DFT results

We ran constrained RPA (on r2SCAN's bands without spin) on CaMoO3 (P21/m) and found that its Hund's exchange J_H of the frontier d bands from constrained RPA is 0.30 eV, its ratio of the intersite electron-transfer energy cost to the hopping-induced orbital broadening is 0.77, its U/W (cRPA, frontier d bands) is 0.83 and its cRPA Hubbard U for the frontier d bands is 3.1 eV.